When a substrate-free HfO<sub>2</sub> film 6 cation layers thick, cut parallel to the (001) plane of the monoclinic P21/c crystal (2×1 cell, bare, doped with 1 Ca for Hf and 1 O vacancy per 53 Å² cell, dopants in the outermost cation layer) is calculated with r²SCAN+rVV10 (remark: not checked against measurements), the avg. effective CN of Ca is 4.0, the average nearest-neighbor bond length of Ca is 2.292 angstrom, the mean net atomic charge of Ca from Bader analysis is 1.61 e, the smallest separation between calcium and a vacant oxygen site is 2.87 angstrom and the mean change in the vectors of bonds distant from the dopant sites is 0.02 angstrom.